When CuPt-ordered In2AsP is calculated with DFT (r2SCAN), the V/N is 27.1 Å³ per atom.